DFT results

Compound  Case  Functional  Remark  Result
gas-phase reaction NiCl → Ni + Cl  -  a collision-limit estimate on r2SCAN-D4//PBE0-D3(BJ)  not checked against measurements; a ground state's spin is unsure  upper-limit estimate of log10(k<sub>∞</sub> / s⁻¹) at T = 200 °C -25.9; upper-limit estimate of log10(k<sub>∞</sub> / s⁻¹) at T = 300 °C -18.8; upper-limit estimate of log10(k<sub>∞</sub> / s⁻¹) at T = 400 °C -13.7
the gas-phase reaction Si(OMe)3(OSiMe3) → Si(OMe)3 + OSiMe3  -  a collision-limit estimate on ωB97M(2)//PBE0-D3(BJ)  not checked against measurements  upper-limit estimate of log10(k<sub>∞</sub> / s⁻¹) at T = 200 °C -46.4; upper-limit estimate of log10(k<sub>∞</sub> / s⁻¹) at T = 300 °C -34.8; upper-limit estimate of log10(k<sub>∞</sub> / s⁻¹) at T = 400 °C -26.6
gas-phase reaction LaCl → La + Cl  -  a collision-limit estimate on r2SCAN-D4//PBE0-D3(BJ)  not checked against measurements; a ground state's spin is unsure; spin-orbit coupling is treated only roughly  upper-limit estimate of log10(k<sub>∞</sub> / s⁻¹) at T = 200 °C -41.4; upper-limit estimate of log10(k<sub>∞</sub> / s⁻¹) at T = 300 °C -31.6; upper-limit estimate of log10(k<sub>∞</sub> / s⁻¹) at T = 400 °C -24.8
gas-phase reaction [AlCl2(SH)]2 → 2 AlCl2(SH)  -  a collision-limit estimate on ωB97M-V//PBE0-D3(BJ)  not checked against measurements  upper-limit estimate of log10(k<sub>∞</sub> / s⁻¹) at T = 200 °C 1.8; upper-limit estimate of log10(k<sub>∞</sub> / s⁻¹) at T = 300 °C 5.1; upper-limit estimate of log10(k<sub>∞</sub> / s⁻¹) at T = 400 °C 7.4
gas-phase reaction AsCl2(NH2) → AsCl2 + NH2  -  a collision-limit estimate on r2SCAN-D4//PBE0-D3(BJ)  not checked against measurements  upper-limit estimate of log10(k<sub>∞</sub> / s⁻¹) at T = 200 °C -12.3; upper-limit estimate of log10(k<sub>∞</sub> / s⁻¹) at T = 300 °C -7.1; upper-limit estimate of log10(k<sub>∞</sub> / s⁻¹) at T = 400 °C -3.4
gas-phase reaction CrO2(OtBu)2 → CrO2(OtBu) + OtBu  -  a collision-limit estimate on CCSD(T)//PBE0-D3(BJ)  not checked against measurements  upper-limit estimate of log10(k<sub>∞</sub> / s⁻¹) at T = 200 °C -14.7; upper-limit estimate of log10(k<sub>∞</sub> / s⁻¹) at T = 300 °C -8.4; upper-limit estimate of log10(k<sub>∞</sub> / s⁻¹) at T = 400 °C -4.0
gas-phase reaction MoO2Cl2(OMe2) → MoO2Cl2 + Me2O  -  a collision-limit estimate on ωB97M(2)//PBE0-D3(BJ)  not checked against measurements  upper-limit estimate of log10(k<sub>∞</sub> / s⁻¹) at T = 200 °C 12.4
gas-phase reaction [Sr(acac)2]2 → 2 Sr(acac)2  acac: acetylacetonato  a collision-limit estimate on PBE0-D3(BJ)  not checked against measurements  upper-limit estimate of log10(k<sub>∞</sub> / s⁻¹) at T = 200 °C 0.5; upper-limit estimate of log10(k<sub>∞</sub> / s⁻¹) at T = 300 °C 3.7; upper-limit estimate of log10(k<sub>∞</sub> / s⁻¹) at T = 400 °C 6.0